Simulation summary

## an isolated pair of neutral Cl and Ar atoms, lowest electronic state found, head-on collision, by centre-of-mass energy
scalar-relativistic Hartree-Fock results
remark: not checked against measurements
minimum internuclear distance at a collision energy of 1 eV: 2.360 angstrom
minimum internuclear distance at a collision energy of 3 eV: 2.014 angstrom
minimum internuclear distance at a collision energy of 10 eV: 1.632 angstrom
minimum internuclear distance at a collision energy of 30 eV: 1.272 angstrom
minimum internuclear distance at a collision energy of 100 eV: 0.975 angstrom
minimum internuclear distance at a collision energy of 300 eV: 0.704 angstrom